Simulation summary

O4 Ti1 Zr1 (space group P-4m2) by DFT-PBE -> ρ 5.173 g/cc, mean nearest-neighbour (NN) spacing 1.989 Å, a 3.514 Å, unit-cell parameter c 5.280 Å, average distance from the Ti site to its 4 nearest neighbors 1.960 Å; vs experiment: O4 Ti1 Zr1 (orthorhombic, Pbcn): density = 5.15 g/cm³ (theoretical density from unit cell)
S5 Se3 Sn4 (space group P3m1) by PBE+D3(BJ) -> ρ 5.325 g/cc, mean nearest-neighbour (NN) spacing 2.687 Å, a 3.690 Å, unit-cell parameter c 23.06 Å, average distance from the Sn site to its 6 nearest neighbors 2.708 Å